First-principles data

Crystal & Space group & Method & Remark & Result \\
\hline
tetragonal CaPdF4 & I4/mcm & r2SCAN + spin-orbit coupling & The undoped crystal's own electrons and holes change the coefficient by 10 μV/K or more up to 10¹⁹ per cm³ at 900 K, and the second set's often at heavier doping and lower temperature too. Those values, of which some even have their sign reversed, hang on the gap, and on giving electrons and holes the same relaxation time. r2SCAN usually makes a gap too narrow. HSE06 gives these bands a gap of 3.42 eV; The holes are so heavy that they may hop rather than move in bands, which the calculation assumes & intrinsic σ/τ along the a axis at 900 K 0.0015 ×10¹⁸ per Ω m s; undoped electrical conductivity over relaxation time along the c axis at 900 K 0.0049 ×10¹⁸ per Ω m s \\
PtHg4 & Im-3m & r2SCAN + spin-orbit coupling & The undoped crystal's own electrons and holes change the coefficient by 10 μV/K or more up to 10²¹ per cm³ at 300 K, up to 10²¹ at 600 K and up to 10²¹ at 900 K, and the second set's often at heavier doping and lower temperature too. Those values hang on the overlap, and on giving electrons and holes the same relaxation time. HSE06 gives these bands no gap & intrinsic conductivity per unit relaxation time (σ/τ) at room temperature 160 ×10¹⁸ per Ω m s; intrinsic conductivity per unit relaxation time (σ/τ) at T = 600 K 160 ×10¹⁸ per Ω m s; intrinsic conductivity per unit relaxation time (σ/τ) at T = 900 K 160 ×10¹⁸ per Ω m s \\